Calculated properties

[PBEsol+D3(BJ)] Ga5H9 [I4mm, No. 107]: calculated smallest direct gap = 2.587 eV